[DFT (r2SCAN)] monoclinic Ac2Si2S7 in P21/c: mass density = 4.61 g/cm^3, E_hull (compound itself excluded from the hull) = -3 meV atom⁻¹, energy of cohesion = 5.01 eV per atom
[r2SCAN+rVV10] orthorhombic CdHg2S3 in Cmc21: mean atomic volume = 25.4 Å3/atom
[DFT (r2SCAN)] monoclinic RuBaO4 in P21/c: compression modulus = 49 GPa
[DFT (r2SCAN)] orthorhombic Ta2HfN5 in Cmcm: shear elastic modulus = 75 GPa, E = 202 GPa
[DFT (r2SCAN)] RbScF4 in Cmc21: E_form = -3.88 eV per atom
[DFT (r2SCAN)] orthorhombic Cd9Au2PtPd6 in Cmmm, (401) surface plane: surface energy per unit area = 1.12 J/m²
[DFT (r2SCAN)] orthorhombic NiZrSi in Pnma, (101) surface plane, no spin: work function = 3.41 eV
[r2SCAN+rVV10] ZrO(SeO3) in Pnma: mass density = 4.38 g/cm^3, E_hull (compound itself excluded from the hull) = 18 meV atom⁻¹, energy of cohesion = 5.64 eV per atom